1. Cd2SnSe3S (space group P1): SOGGA11-X (remark: doubtful: it includes the strain energy of another functional's geometry) energy of mixing from Cd2SnSe4 and Cd2SnS4 in the I-4 structure 2.206 meV/atom
2. Mg2Mo3O8 (space group P6_3mc), vanadium-for-molybdenum substitution, on 1 of 6 sublattice sites: HSE06 hybrid DFT (remark: doubtful: it includes the strain energy of another functional's geometry) substitution energy -1.95 eV
3. InAl5P6 (space group C222), neutral P-on-Al antisite (site 2 of 3), 24-atom cell, from the pure elements: DFT-LDA (remark: doubtful: it includes the strain energy of another functional's geometry) defect formation energy 2.84 eV
4. (010) SiC surface (space group Amm2), 9.4 Å slab: DFT-LDA work function 4.66 eV [observed: SiC (6H, P63mc): work function = 4.7 eV (300 K, n-type)]
5. CdSnZn2Te4 (space group I-4): HSE06 hybrid DFT volume 34.4 Å³ per atom
6. (100) monoclinic Lu2O3 surface (space group C2/m), 4.5 Å slab: HSE06 hybrid DFT theoretical band gap 4.11 eV [observed: bulk Lu2O3 (Ia-3): band gap = 5.5 eV]
7. HfCo5 (space group F-43m), nickel-for-cobalt substitution (16-fold site), on 1 of 20 sublattice sites: DFT-LDA (remark: doubtful: it includes the strain energy of another functional's geometry) substitution energy -0.09 eV
8. Zr2TaGe2 (space group P4/mbm): N12 density of states within about 0.2 eV of the Fermi level 0.449 states/eV per atom